According to MACE-MPA-0 (machine-learned potential), a 2D form of HfZrSnS6 (in-plane εxx = εyy = +1.2%) has an E_strain of 3.034 meV atom⁻¹ and an avg. in-plane σ2D (tension > 0) of 0.983 N/m.

According to DFT-LDA, Bi3SbS3Te3 (space group #160) (uniaxial strain ε = +2% along [1-100]) has an E_strain of 2.119 meV atom⁻¹ and a uniaxial stress (tension positive) of 1.212 GPa.

At the SCAN level, wurtzite MgTe ((11-20) biaxial strain, ε = +2%) shows an E_strain of 4.951 meV atom⁻¹ and a mean in-plane normal stress in the tension-positive convention of 1.206 GPa.

At the LAK level, TiSiO4 (space group #216) ((001) biaxial strain, ε = -0.75%) shows an E_strain of 0.786 meV atom⁻¹ and a mean in-plane normal stress in the tension-positive convention of -0.683 GPa.

At the PET-OMat-S (machine-learned potential) level, KLaSn2O6 (space group P4/mmm) (+2% biaxial strain in the (110) plane, other dimensions held) shows an E_strain of 11.12 meV atom⁻¹ and a mean in-plane normal stress in the tension-positive convention of 6.094 GPa.

According to PET-OMat-S (machine-learned potential), WMoIrCoCu4 (space group Amm2) (-1% biaxial strain in the (001) plane) has an E_strain of 2.160 meV atom⁻¹ and a mean in-plane normal stress in the tension-positive convention of -2.659 GPa.

According to r2SCAN+rVV10, ordered MgS0.5Se0.5 (space group #115) ((001) biaxial strain, ε = +1%) has an E_strain of 0.709 meV atom⁻¹ and a mean in-plane normal stress in the tension-positive convention of 0.464 GPa.

At the PET-OMAD-S+D3(BJ) (machine-learned potential) level, MgZnSi2N4 (space group #4) (uniaxial strain ε = +1.6% along [100]) shows an E_strain of 2.270 meV atom⁻¹ and a uniaxial stress (tension positive) of 4.393 GPa.

At the DFT (PBE) level, CdHgZn2S4 (space group #156) ((0001) biaxial strain, ε = +1.2%) shows an E_strain of 1.996 meV atom⁻¹ and a mean in-plane normal stress in the tension-positive convention of 1.200 GPa.

At the PET-OMat-S (machine-learned potential) level, HfZrNbN3 (space group P3m1) (+1.5% biaxial strain in the (0001) plane) shows an E_strain of 5.741 meV atom⁻¹ and a mean in-plane normal stress in the tension-positive convention of 5.354 GPa.

At the bond-order (force field) level, Cd3SeTe2 (space group I-4m2) (-2.4% uniaxial strain along [100]) shows an E_strain of 2.566 meV atom⁻¹ and a uniaxial stress (tension positive) of -1.044 GPa.

According to r2SCAN meta-GGA, NaAuC2N2 (space group #148) ((0001) biaxial strain, ε = +1%) has an E_strain of 0.204 meV atom⁻¹ and a mean in-plane normal stress in the tension-positive convention of 0.326 GPa.

At the GFN1-xTB (tight binding) level, zinc-blende GaN ((001) biaxial strain, ε = +1.5%) shows an E_strain of 2.660 meV atom⁻¹ and a mean in-plane normal stress in the tension-positive convention of 2.170 GPa.

According to MACE-MPA-0 (machine-learned potential), Ni5S8 (space group C2/m) (+2% biaxial strain in the (001) plane) has an E_strain of 4.884 meV atom⁻¹ and a mean in-plane normal stress in the tension-positive convention of 2.415 GPa.

At the SevenNet-l3i5 (machine-learned potential) level, Ta2O5 (space group #12) ((001) biaxial strain, ε = -1%) shows an E_strain of 3.263 meV atom⁻¹ and a mean in-plane normal stress in the tension-positive convention of -3.809 GPa.

According to DFT (PBEsol), a sheet of Sn6MgZnO8 (+4% biaxial strain in its plane) has an E_strain of 26.14 meV atom⁻¹ and an avg. in-plane σ2D (tension > 0) of 2.772 N/m.

According to MACE-MPA-0+D3(BJ) (machine-learned potential), Mo2SSe2Te (space group #156) (+1.6% (0001) biaxial strain, out-of-plane dimension fixed) has an E_strain of 6.074 meV atom⁻¹ and a mean in-plane normal stress in the tension-positive convention of 2.822 GPa.

According to DFT (PBE), InSb (space group #59) (uniaxial strain ε = -1% along [010]) (remark: doubtful) has an E_strain of 1.022 meV atom⁻¹.

According to CHGNet 0.3.0 (machine-learned potential), MnFeCo3Ni3 (space group #99) (uniaxial strain ε = +3% along [001]) has an E_strain of 1.608 meV atom⁻¹ and a uniaxial stress (tension positive) of 1.465 GPa.

At the DFT (PBEsol) level, KH2PO3S (space group #8) ((100) biaxial strain, ε = +3%) shows an E_strain of 2.264 meV atom⁻¹ and a mean in-plane normal stress in the tension-positive convention of 0.989 GPa.

According to PET-OMat-S (machine-learned potential), SmLa (space group #166) (uniaxial strain ε = -0.75% along [1-100]) has an E_strain of 0.207 meV atom⁻¹ and a uniaxial stress (tension positive) of -0.257 GPa.

According to PET-MAD-S 1.6 (machine-learned potential), HfZrNb2O8 (space group #25) (+1% (001) biaxial strain, out-of-plane dimension fixed) has an E_strain of 4.064 meV atom⁻¹ and a mean in-plane normal stress in the tension-positive convention of 5.952 GPa.

According to MACE-MPA-0 (machine-learned potential), LaScB2O6 (space group #148) (uniaxial strain ε = -0.75% along [11-20]) has an E_strain of 0.295 meV atom⁻¹ and a uniaxial stress (tension positive) of -1.028 GPa.

At the CHGNet 0.3.0 (machine-learned potential) level, t-ZrO2 (uniaxial strain ε = -1% along [001]) shows an E_strain of 0.710 meV atom⁻¹ and a uniaxial stress (tension positive) of -1.841 GPa.

According to DFT (PBE), ordered Hg0.5Zn0.5Te (space group #160) ((0001) biaxial strain, ε = +2.4%) has an E_strain of 8.191 meV atom⁻¹ and a mean in-plane normal stress in the tension-positive convention of 1.580 GPa.

At the CHGNet 0.3.0+D3(BJ) (machine-learned potential) level, tetragonal BaTiO3 (space group P4mm) (-1% biaxial strain in the (001) plane) shows an E_strain of 2.244 meV atom⁻¹ and a mean in-plane normal stress in the tension-positive convention of -2.751 GPa.

At the r2SCAN meta-GGA level, ordered Ga0.75Al0.25N (space group #156) ((0001) biaxial strain, ε = +2%) shows an E_strain of 12.27 meV atom⁻¹ and a mean in-plane normal stress in the tension-positive convention of 8.536 GPa.

According to MACE-MPA-0 (machine-learned potential), ordered RuGe0.25Si0.75 (space group #146) (uniaxial strain ε = +0.75% along [0001]) has an E_strain of 0.740 meV atom⁻¹ and a uniaxial stress (tension positive) of 2.305 GPa.

According to DFT-LDA, Cd3Se2Te (space group P3m1) (+3% biaxial strain in the (0001) plane, other dimensions held) has an E_strain of 18.14 meV atom⁻¹ and a mean in-plane normal stress in the tension-positive convention of 3.073 GPa.

At the MACE-MPA-0+D3(BJ) (machine-learned potential) level, TiPBr (space group P3m1) (-1.5% biaxial strain in the (0001) plane) shows an E_strain of 2.790 meV atom⁻¹ and a mean in-plane normal stress in the tension-positive convention of -1.369 GPa.

At the MACE-MPA-0 (machine-learned potential) level, K6ZnS4 (space group #186) (uniaxial strain ε = -0.75% along [11-20]) shows an E_strain of 0.154 meV atom⁻¹ and a uniaxial stress (tension positive) of -0.220 GPa.

At the DFT (PBEsol) level, double perovskite Ba2ScNbO6 (space group Fm-3m) (-0.8% biaxial strain in the (001) plane) shows an E_strain of 2.113 meV atom⁻¹ and a mean in-plane normal stress in the tension-positive convention of -2.834 GPa.